[DFT-PBE] InAg3O2 (Pmma): formation energy = -0.18 eV per atom
[DFT (r2SCAN)] CsYHgSe3 (Cmcm): formation energy = -1.46 eV per atom